Calculated properties

At the transition-state theory with Eckart tunneling on r2SCAN-D4//ωB97X-D3(BJ) level, the ligand redistribution SiHCl(CH3)2(g) + Al(CH3)3(g) → SiH(CH3)3(g) + Al(CH3)2Cl(g) (remark: not checked against measurements) shows a base-10 logarithm of the limiting high-pressure rate constant k_∞ in cm³ molecule⁻¹ s⁻¹ at 100 °C of -25.9, a base-10 logarithm of the limiting high-pressure rate constant k_∞ in cm³ molecule⁻¹ s⁻¹ at 200 °C of -23.6, a base-10 logarithm of the limiting high-pressure rate constant k_∞ in cm³ molecule⁻¹ s⁻¹ at 300 °C of -22.1 and a base-10 logarithm of the limiting high-pressure rate constant k_∞ in cm³ molecule⁻¹ s⁻¹ at 400 °C of -21.0. At the transition-state theory with Eckart tunneling on ωB97M-V//ωB97X-D3(BJ) level, Ir(Me-amd)(CO)2 + SiH2Cl2 → IrH(Me-amd)(SiHCl2)(CO)2 (oxidative addition, gas phase) (Me-amd: N,N'-dimethylacetamidinate) (remark: this method missed its lab check on rates; may be far slower at low pressure) shows a base-10 logarithm of the limiting high-pressure rate constant k_∞ in cm³ molecule⁻¹ s⁻¹ at 100 °C of -19.5, a base-10 logarithm of the limiting high-pressure rate constant k_∞ in cm³ molecule⁻¹ s⁻¹ at 200 °C of -18.6, a base-10 logarithm of the limiting high-pressure rate constant k_∞ in cm³ molecule⁻¹ s⁻¹ at 300 °C of -18.1 and a base-10 logarithm of the limiting high-pressure rate constant k_∞ in cm³ molecule⁻¹ s⁻¹ at 400 °C of -17.7. At the transition-state theory with Eckart tunneling on PW6B95-D3(BJ)//ωB97X-D3(BJ) level, the gas-phase silylation Ir(hfac)(CO)2 + SiH4 → Ir(SiH3)(CO)2 + Hhfac (Hhfac: hexafluoroacetylacetone (enol), hfac: hexafluoroacetylacetonate) (remark: not checked against measurements) shows a base-10 logarithm of the limiting high-pressure rate constant k_∞ in cm³ molecule⁻¹ s⁻¹ at 100 °C of -24.8, a base-10 logarithm of the limiting high-pressure rate constant k_∞ in cm³ molecule⁻¹ s⁻¹ at 200 °C of -22.1, a base-10 logarithm of the limiting high-pressure rate constant k_∞ in cm³ molecule⁻¹ s⁻¹ at 300 °C of -20.4 and a base-10 logarithm of the limiting high-pressure rate constant k_∞ in cm³ molecule⁻¹ s⁻¹ at 400 °C of -19.3. At the transition-state theory with Eckart tunneling on ωB97M-V//ωB97X-D3(BJ) level, the gas-phase ligand exchange MoHCp(CO)3 + AlCl3 → MoCpCl(CO)3 + AlHCl2 (remark: not checked against measurements) shows a base-10 logarithm of the limiting high-pressure rate constant k_∞ in cm³ molecule⁻¹ s⁻¹ at 100 °C of -24.5, a base-10 logarithm of the limiting high-pressure rate constant k_∞ in cm³ molecule⁻¹ s⁻¹ at 200 °C of -22.4, a base-10 logarithm of the limiting high-pressure rate constant k_∞ in cm³ molecule⁻¹ s⁻¹ at 300 °C of -21.1 and a base-10 logarithm of the limiting high-pressure rate constant k_∞ in cm³ molecule⁻¹ s⁻¹ at 400 °C of -20.1. At the transition-state theory with Eckart tunneling on PBE0-D3(BJ)//ωB97X-D3(BJ) (ωB97X-V for some structures) level, the gas-phase ligand exchange Ru(acac)2(CO)2 + Al(CH3)3 → Ru(acac)(CH3)(CO)2 + Al(acac)(CH3)2 (acac: acetylacetonate) (remark: not checked against measurements) shows a base-10 logarithm of the limiting high-pressure rate constant k_∞ in cm³ molecule⁻¹ s⁻¹ at 100 °C of -19.3, a base-10 logarithm of the limiting high-pressure rate constant k_∞ in cm³ molecule⁻¹ s⁻¹ at 200 °C of -18.5, a base-10 logarithm of the limiting high-pressure rate constant k_∞ in cm³ molecule⁻¹ s⁻¹ at 300 °C of -17.9 and a base-10 logarithm of the limiting high-pressure rate constant k_∞ in cm³ molecule⁻¹ s⁻¹ at 400 °C of -17.5. According to transition-state theory with Eckart tunneling on CCSD(T)//ωB97X-D3(BJ), the gas-phase conversion of Si(CH3)2(NH2)2 to Si(CH3)(NH2)3 via protonolysis by NH3 with release of CH4 (remark: the same calculation in ωB97M-V missed its lab check on rates) has a base-10 logarithm of the limiting high-pressure rate constant k_∞ in cm³ molecule⁻¹ s⁻¹ at 100 °C of -39.8, a base-10 logarithm of the limiting high-pressure rate constant k_∞ in cm³ molecule⁻¹ s⁻¹ at 200 °C of -34.5, a base-10 logarithm of the limiting high-pressure rate constant k_∞ in cm³ molecule⁻¹ s⁻¹ at 300 °C of -31.0 and a base-10 logarithm of the limiting high-pressure rate constant k_∞ in cm³ molecule⁻¹ s⁻¹ at 400 °C of -28.4. According to transition-state theory with Eckart tunneling on PW6B95-D3(BJ)//ωB97X-D3(BJ), the gas-phase oxidative addition WCp2 + CH4 → WH(CH3)Cp2 (remark: the same calculation in ωB97M-V missed its lab check on rates; needs a change of spin, so may be far slower; may be far slower at low pressure; a path in another spin may be far faster; strong spin-orbit coupling is left out) has a log10 of the triplet-channel high-pressure limiting rate coefficient in cm³ molecule⁻¹ s⁻¹ at 100 °C of -36.0, a log10 of the triplet-channel high-pressure limiting rate coefficient in cm³ molecule⁻¹ s⁻¹ at 200 °C of -31.0, a log10 of the triplet-channel high-pressure limiting rate coefficient in cm³ molecule⁻¹ s⁻¹ at 300 °C of -27.6 and a log10 of the triplet-channel high-pressure limiting rate coefficient in cm³ molecule⁻¹ s⁻¹ at 400 °C of -25.2. According to transition-state theory with Eckart tunneling on PBE0-D3(BJ)//ωB97X-D3(BJ), the gas-phase reaction of SiCl2(CH3)(N(CH3)2) with HCl giving SiCl3N(CH3)2 and CH4 (remark: the same calculation in ωB97M-V missed its lab check on rates) has a base-10 logarithm of the limiting high-pressure rate constant k_∞ in cm³ molecule⁻¹ s⁻¹ at 100 °C of -39.1, a base-10 logarithm of the limiting high-pressure rate constant k_∞ in cm³ molecule⁻¹ s⁻¹ at 200 °C of -33.8, a base-10 logarithm of the limiting high-pressure rate constant k_∞ in cm³ molecule⁻¹ s⁻¹ at 300 °C of -30.3 and a base-10 logarithm of the limiting high-pressure rate constant k_∞ in cm³ molecule⁻¹ s⁻¹ at 400 °C of -27.8. According to transition-state theory with Eckart tunneling on ωB97M-V//ωB97X-D3(BJ), the gas-phase protolysis NbH3Cp2 + CH3OH → NbH3(CH3O)Cp + CpH (remark: this method missed its lab check on rates) has a base-10 logarithm of the limiting high-pressure rate constant k_∞ in cm³ molecule⁻¹ s⁻¹ at 100 °C of -34.8, a base-10 logarithm of the limiting high-pressure rate constant k_∞ in cm³ molecule⁻¹ s⁻¹ at 200 °C of -30.4, a base-10 logarithm of the limiting high-pressure rate constant k_∞ in cm³ molecule⁻¹ s⁻¹ at 300 °C of -27.4 and a base-10 logarithm of the limiting high-pressure rate constant k_∞ in cm³ molecule⁻¹ s⁻¹ at 400 °C of -25.4. At the transition-state theory with Eckart tunneling on PW6B95-D3(BJ)//ωB97X-D3(BJ) level, the gas-phase abstraction Sc(N(CH3)2)3 + CH3 → Sc(CH3NCH2)(N(CH3)2)2 + CH4 (remark: not checked against measurements) shows a base-10 logarithm of the limiting high-pressure rate constant k_∞ in cm³ molecule⁻¹ s⁻¹ at 100 °C of -12.1, a base-10 logarithm of the limiting high-pressure rate constant k_∞ in cm³ molecule⁻¹ s⁻¹ at 200 °C of -12.3, a base-10 logarithm of the limiting high-pressure rate constant k_∞ in cm³ molecule⁻¹ s⁻¹ at 300 °C of -12.4 and a base-10 logarithm of the limiting high-pressure rate constant k_∞ in cm³ molecule⁻¹ s⁻¹ at 400 °C of -12.4. At the transition-state theory with Eckart tunneling on ωB97M-V//ωB97X-D3(BJ) level, the gas-phase conversion of Mo(NH2)F5 to Mo(NH2)2F4 via protonolysis by NH3 with release of HF (remark: this method missed its lab check on rates) shows a base-10 logarithm of the limiting high-pressure rate constant k_∞ in cm³ molecule⁻¹ s⁻¹ at 100 °C of -20.1, a base-10 logarithm of the limiting high-pressure rate constant k_∞ in cm³ molecule⁻¹ s⁻¹ at 200 °C of -18.9, a base-10 logarithm of the limiting high-pressure rate constant k_∞ in cm³ molecule⁻¹ s⁻¹ at 300 °C of -18.0 and a base-10 logarithm of the limiting high-pressure rate constant k_∞ in cm³ molecule⁻¹ s⁻¹ at 400 °C of -17.4. At the transition-state theory with Eckart tunneling on PBE0-D3(BJ)//ωB97X-D3(BJ) level, the gas-phase reaction (C5H5)Ta(CO)4 + HBr → TaBr(CO)4 + C5H6 (remark: the same calculation in ωB97M-V missed its lab check on rates) shows a base-10 logarithm of the limiting high-pressure rate constant k_∞ in cm³ molecule⁻¹ s⁻¹ at 100 °C of -32.4, a base-10 logarithm of the limiting high-pressure rate constant k_∞ in cm³ molecule⁻¹ s⁻¹ at 200 °C of -28.5, a base-10 logarithm of the limiting high-pressure rate constant k_∞ in cm³ molecule⁻¹ s⁻¹ at 300 °C of -25.9 and a base-10 logarithm of the limiting high-pressure rate constant k_∞ in cm³ molecule⁻¹ s⁻¹ at 400 °C of -24.0. According to transition-state theory with Eckart tunneling on ωB97M-V//ωB97X-D3(BJ), the gas-phase protolysis Al(CH3)ClI + HI → AlClI2 + CH4 (remark: this method missed its lab check on rates) has a base-10 logarithm of the limiting high-pressure rate constant k_∞ in cm³ molecule⁻¹ s⁻¹ at 100 °C of -18.4, a base-10 logarithm of the limiting high-pressure rate constant k_∞ in cm³ molecule⁻¹ s⁻¹ at 200 °C of -17.5, a base-10 logarithm of the limiting high-pressure rate constant k_∞ in cm³ molecule⁻¹ s⁻¹ at 300 °C of -16.9 and a base-10 logarithm of the limiting high-pressure rate constant k_∞ in cm³ molecule⁻¹ s⁻¹ at 400 °C of -16.4. According to transition-state theory with Eckart tunneling on PW6B95-D3(BJ)//ωB97X-D3(BJ), the gas-phase reaction Hf(CH3O)(MeCp)2(CH3) + HOSiH2OSiH2OH → Hf(OSiH2OSiH2OH)(CH3O)(MeCp)(CH3) + MeCpH (path: direct proton transfer from the second OH; second reactant: a molecular model of a pair of neighbouring silanols; surface modeled: silica; MeCpH: 1-methylcyclopentadiene) (remark: not checked against measurements; part of the path wasn't followed, so the barrier may be higher) has a base-10 logarithm of the limiting high-pressure rate constant k_∞ in cm³ molecule⁻¹ s⁻¹ at 100 °C of -21.5, a base-10 logarithm of the limiting high-pressure rate constant k_∞ in cm³ molecule⁻¹ s⁻¹ at 200 °C of -20.7, a base-10 logarithm of the limiting high-pressure rate constant k_∞ in cm³ molecule⁻¹ s⁻¹ at 300 °C of -20.1 and a base-10 logarithm of the limiting high-pressure rate constant k_∞ in cm³ molecule⁻¹ s⁻¹ at 400 °C of -19.7. According to transition-state theory with Eckart tunneling on CCSD(T)//ωB97X-D3(BJ), the gas-phase conversion of TaI5 to Ta(PH2)I4 via protonolysis by PH3 with release of HI (remark: the same calculation in ωB97M-V missed its lab check on rates; its basis overbinds saddles with such heavy atoms, so the barrier is probably too low) has a base-10 logarithm of the limiting high-pressure rate constant k_∞ in cm³ molecule⁻¹ s⁻¹ at 100 °C of -23.1, a base-10 logarithm of the limiting high-pressure rate constant k_∞ in cm³ molecule⁻¹ s⁻¹ at 200 °C of -21.1, a base-10 logarithm of the limiting high-pressure rate constant k_∞ in cm³ molecule⁻¹ s⁻¹ at 300 °C of -19.7 and a base-10 logarithm of the limiting high-pressure rate constant k_∞ in cm³ molecule⁻¹ s⁻¹ at 400 °C of -18.7. At the transition-state theory with Eckart tunneling on r2SCAN-D4//ωB97X-D3(BJ) level, the ligand redistribution MoF5(g) + BCl3(g) → MoClF4(g) + BCl2F(g) (remark: not checked against measurements; overstated, as the saddle lies below the reactants) shows a base-10 logarithm of the limiting high-pressure rate constant k_∞ in cm³ molecule⁻¹ s⁻¹ at 100 °C of -12.9, a base-10 logarithm of the limiting high-pressure rate constant k_∞ in cm³ molecule⁻¹ s⁻¹ at 200 °C of -13.4, a base-10 logarithm of the limiting high-pressure rate constant k_∞ in cm³ molecule⁻¹ s⁻¹ at 300 °C of -13.6 and a base-10 logarithm of the limiting high-pressure rate constant k_∞ in cm³ molecule⁻¹ s⁻¹ at 400 °C of -13.8. According to transition-state theory with Eckart tunneling on PW6B95-D3(BJ)//ωB97X-D3(BJ), the gas-phase conversion of Ta(NH2)2Cl3 to Ta(NH2)3Cl2 via protonolysis by NH3 with release of HCl (remark: the same calculation in ωB97M-V missed its lab check on rates) has a base-10 logarithm of the limiting high-pressure rate constant k_∞ in cm³ molecule⁻¹ s⁻¹ at 100 °C of -19.9, a base-10 logarithm of the limiting high-pressure rate constant k_∞ in cm³ molecule⁻¹ s⁻¹ at 200 °C of -18.6, a base-10 logarithm of the limiting high-pressure rate constant k_∞ in cm³ molecule⁻¹ s⁻¹ at 300 °C of -17.7 and a base-10 logarithm of the limiting high-pressure rate constant k_∞ in cm³ molecule⁻¹ s⁻¹ at 400 °C of -17.0. At the transition-state theory with Eckart tunneling on ωB97M-V//ωB97X-D3(BJ) level, the gas-phase insertion Si(CH3)4 + SiHCl → CH3SiHClSi(CH3)2CH3 (remark: this method missed its lab check on rates; may be far slower at low pressure) shows a base-10 logarithm of the limiting high-pressure rate constant k_∞ in cm³ molecule⁻¹ s⁻¹ at 100 °C of -25.0, a base-10 logarithm of the limiting high-pressure rate constant k_∞ in cm³ molecule⁻¹ s⁻¹ at 200 °C of -22.7, a base-10 logarithm of the limiting high-pressure rate constant k_∞ in cm³ molecule⁻¹ s⁻¹ at 300 °C of -21.3 and a base-10 logarithm of the limiting high-pressure rate constant k_∞ in cm³ molecule⁻¹ s⁻¹ at 400 °C of -20.2. At the transition-state theory with Eckart tunneling on r2SCAN-D4//ωB97X-D3(BJ) (ωB97X-V for some structures) level, the gas-phase ligand exchange Mo(CH3)F5 + Al(CH3)3 → Mo(CH3)2F4 + Al(CH3)2F (remark: not checked against measurements; overstated, as the saddle lies below the reactants) shows a base-10 logarithm of the limiting high-pressure rate constant k_∞ in cm³ molecule⁻¹ s⁻¹ at 100 °C of -9.7, a base-10 logarithm of the limiting high-pressure rate constant k_∞ in cm³ molecule⁻¹ s⁻¹ at 200 °C of -10.6, a base-10 logarithm of the limiting high-pressure rate constant k_∞ in cm³ molecule⁻¹ s⁻¹ at 300 °C of -11.3 and a base-10 logarithm of the limiting high-pressure rate constant k_∞ in cm³ molecule⁻¹ s⁻¹ at 400 °C of -11.9. According to transition-state theory with Eckart tunneling on PW6B95-D3(BJ)//ωB97X-D3(BJ), the ligand redistribution HfF4(g) + SnCl4(g) → HfClF3(g) + SnCl3F(g) (remark: not checked against measurements; overstated, as the saddle lies below the reactants) has a base-10 logarithm of the limiting high-pressure rate constant k_∞ in cm³ molecule⁻¹ s⁻¹ at 100 °C of -15.8, a base-10 logarithm of the limiting high-pressure rate constant k_∞ in cm³ molecule⁻¹ s⁻¹ at 200 °C of -14.3, a base-10 logarithm of the limiting high-pressure rate constant k_∞ in cm³ molecule⁻¹ s⁻¹ at 300 °C of -13.8 and a base-10 logarithm of the limiting high-pressure rate constant k_∞ in cm³ molecule⁻¹ s⁻¹ at 400 °C of -13.7. At the transition-state theory with Eckart tunneling on ωB97M-V//ωB97X-D3(BJ) level, the bimolecular oxidative-addition reaction between Ru(CH2CHCH2)2(g) and SiH2Cl2(g) producing Ru(CH2CHCH2)2(SiH2Cl)Cl(g) (remark: this method missed its lab check on rates; overstated, as the saddle lies below the reactants; may be far slower at low pressure) shows a base-10 logarithm of the limiting high-pressure rate constant k_∞ in cm³ molecule⁻¹ s⁻¹ at 100 °C of -9.9, a base-10 logarithm of the limiting high-pressure rate constant k_∞ in cm³ molecule⁻¹ s⁻¹ at 200 °C of -11.0, a base-10 logarithm of the limiting high-pressure rate constant k_∞ in cm³ molecule⁻¹ s⁻¹ at 300 °C of -11.9 and a base-10 logarithm of the limiting high-pressure rate constant k_∞ in cm³ molecule⁻¹ s⁻¹ at 400 °C of -12.4. According to transition-state theory with Eckart tunneling on r2SCAN-D4//ωB97X-D3(BJ), the gas-phase conversion of InH2F to InH3 via protonolysis by H2 with release of HF (remark: the same calculation in ωB97M-V missed its lab check on rates) has a base-10 logarithm of the limiting high-pressure rate constant k_∞ in cm³ molecule⁻¹ s⁻¹ at 100 °C of -21.6, a base-10 logarithm of the limiting high-pressure rate constant k_∞ in cm³ molecule⁻¹ s⁻¹ at 200 °C of -19.5, a base-10 logarithm of the limiting high-pressure rate constant k_∞ in cm³ molecule⁻¹ s⁻¹ at 300 °C of -18.2 and a base-10 logarithm of the limiting high-pressure rate constant k_∞ in cm³ molecule⁻¹ s⁻¹ at 400 °C of -17.2. According to transition-state theory with Eckart tunneling on PBE0-D3(BJ)//ωB97X-D3(BJ), the ligand redistribution Ru(CH3)2Cl2(g) + Al(CH3)3(g) → Ru(CH3)3Cl(g) + Al(CH3)2Cl(g) (remark: not checked against measurements; in ωB97M-V at 300 °C it's limited by collisions, so only an upper bound; needs a change of spin, so may be far slower; overstated, as the saddle lies below the reactants) has a log10 of the triplet-channel high-pressure limiting rate coefficient in cm³ molecule⁻¹ s⁻¹ at 100 °C of -9.5, a log10 of the triplet-channel high-pressure limiting rate coefficient in cm³ molecule⁻¹ s⁻¹ at 200 °C of -9.5, a log10 of the triplet-channel high-pressure limiting rate coefficient in cm³ molecule⁻¹ s⁻¹ at 300 °C of -9.5 and a log10 of the triplet-channel high-pressure limiting rate coefficient in cm³ molecule⁻¹ s⁻¹ at 400 °C of -9.9. At the transition-state theory with Eckart tunneling on PBE0-D3(BJ)//ωB97X-D3(BJ) level, the gas-phase conversion of RuHCl3 to RuH2Cl2 via protonolysis by H2 with release of HCl (remark: the same calculation in ωB97M-V missed its lab check on rates; a ground state's spin is unsure; needs a change of spin, so may be far slower; a path in another spin may be far faster) shows a log10(k_∞/cm³ molecule⁻¹ s⁻¹) at 100 °C on the singlet surface of -19.5, a log10(k_∞/cm³ molecule⁻¹ s⁻¹) at 200 °C on the singlet surface of -17.7, a log10(k_∞/cm³ molecule⁻¹ s⁻¹) at 300 °C on the singlet surface of -16.5 and a log10(k_∞/cm³ molecule⁻¹ s⁻¹) at 400 °C on the singlet surface of -15.7.